First-principles data

We ran DFT (PBEsol) on LuAlCO in R$\bar{3}$m and found that its bulk modulus is 171 GPa.